Computed values

1. intermetallic WPtNi (100) surface [#107], 4.1 Å slab: DFT (PBEsol) DOS near EF (about ±0.2 eV) 1.266 states/eV per atom
2. yttrium iridium oxide YIr2O6 [#162]: DFT (LDA) (remark: not the ground state) DOS near EF (about ±0.2 eV) 1.232 states/eV per atom, highest spin moment of any atom 0.004 Bohr magnetons
3. intermetallic MgSc2Ir [#225]: BLYP DOS near EF (about ±0.2 eV) 0.796 states/eV per atom, mean Fermi velocity ⟨vF⟩ 3.108 10⁵ m/s
4. cadmium tin telluride CdSn3Te4 [#123], (110) slab, 15.5 Å slab: TASK (remark: doubtful) DOS near EF (about ±0.2 eV) 0.066 states/eV per atom
5. intermetallic Ba4CaZn (101) surface [#123], 8.0 Å slab: DFT (r2SCAN) DOS near EF (about ±0.2 eV) 1.841 states/eV per atom
6. Cu2STe [P4mm], sheet, 1 layer: rev-vdW-DF2 (remark: doubtful) DOS near EF (about ±0.2 eV) 0.523 states/eV per atom
7. lanthanum copper iridium germanide LaCuIrGe2 [#119], (100) slab, 4.2 Å slab: BEEF-vdW DOS near EF (about ±0.2 eV) 0.671 states/eV per atom
8. intermetallic TiPdIn [#189]: vdW-DF DOS near EF (about ±0.2 eV) 0.725 states/eV per atom, electron spin polarization in an energy window around EF -12.43 %, highest spin moment of any atom 0.192 Bohr magnetons
9. intermetallic VPd5 (010) surface [#65], 11.4 Å slab: DFT (PBEsol) DOS near EF (about ±0.2 eV) 1.016 states/eV per atom, electron spin polarization in an energy window around EF 29.42 %, highest spin moment of any atom 0.418 Bohr magnetons
10. nickel diselenide [#164], atomically thin sheet, number of layers: 2: optB86b-vdW DOS near EF (about ±0.2 eV) 0.513 states/eV per atom
11. TiV2WN2 [Imm2]: SCAN+rVV10 DOS near EF (about ±0.2 eV) 0.706 states/eV per atom
12. intermetallic Rh3Pt7 (100) surface [#12], 13.7 Å slab: hybrid DFT (HSE06) DOS near EF (about ±0.2 eV) 0.967 states/eV per atom
13. Sc2ZrAl6 [P6/mmm], (10-10) surface, 13.3 Å film: DFT (PBEsol) DOS near EF (about ±0.2 eV) 0.475 states/eV per atom
14. intermetallic CaCu2In [#51]: r2SCAN+D4 DOS near EF (about ±0.2 eV) 0.392 states/eV per atom
15. yttrium iridium gallium silicide YIr2GaSi [#129], (100) slab, 8.1 Å slab: HSE12s DOS near EF (about ±0.2 eV) 0.509 states/eV per atom
16. VP4 [C2/c]: hybrid DFT (HSE06) DOS near EF (about ±0.2 eV) 0.286 states/eV per atom
17. ScTeSe4 [#12], atomically thin sheet, number of layers: 3: HSE06+D3(BJ) (remark: doubtful: the cells may differ in a second way, such as a distortion that only some of them made, so their differences needn't come from the stated change) DOS near EF (about ±0.2 eV) 0.218 states/eV per atom
18. intermetallic La2Au2Ga (100) surface [#127], 7.9 Å slab: r2SCAN+SOC (remark: doubtful) DOS near EF (about ±0.2 eV) 0.845 states/eV per atom
19. Zr4CN3 [#123]: rVV10 DOS near EF (about ±0.2 eV) 0.308 states/eV per atom
20. B2 AlY (110) surface, 5.0 Å slab: DFT (LDA) DOS near EF (about ±0.2 eV) 0.798 states/eV per atom
21. intermetallic Be2Zr (11-20) surface [#191], 9.5 Å slab: DFT (r2SCAN) DOS near EF (about ±0.2 eV) 0.916 states/eV per atom
22. intermetallic SrAu2Al2 [#129]: hybrid DFT (HSE06) DOS near EF (about ±0.2 eV) 0.366 states/eV per atom
23. intermetallic NbWMo [#12]: r2SCAN+SOC DOS near EF (about ±0.2 eV) 0.469 states/eV per atom
24. intermetallic SrPtZn (010) surface [#62], 8.9 Å slab: r2SCAN+SOC (remark: doubtful) DOS near EF (about ±0.2 eV) 0.386 states/eV per atom
25. magnesium platinum silicide MgPt2Si2 [#12], (010) slab, 3.4 Å slab: DFT (PBEsol) DOS near EF (about ±0.2 eV) 0.618 states/eV per atom
26. rhodium silicide Rh2Si [#62], (100) slab, 10.7 Å slab: DFT (LDA) DOS near EF (about ±0.2 eV) 0.801 states/eV per atom
27. intermetallic YGa3 (111) surface [#221], 12.2 Å slab: WC DOS near EF (about ±0.2 eV) 0.360 states/eV per atom
28. intermetallic Ca4Pt2Pd (10-11) surface [#166], 8.3 Å slab: DFT (LDA) DOS near EF (about ±0.2 eV) 0.485 states/eV per atom
29. intermetallic Mg3Pd, (11-20) slab, thickness: approx. 12 Å: rev-vdW-DF2 (remark: doubtful) DOS near EF (about ±0.2 eV) 0.521 states/eV per atom
30. intermetallic Zr3Ti2Zn [#123]: EV93 DOS near EF (about ±0.2 eV) 1.383 states/eV per atom
31. intermetallic WMoPt4 (110) surface [#123], 5.8 Å slab: SCAN+rVV10 DOS near EF (about ±0.2 eV) 0.881 states/eV per atom
32. intermetallic Sc5PtNi4 [#123]: DFT (r2SCAN) DOS near EF (about ±0.2 eV) 0.684 states/eV per atom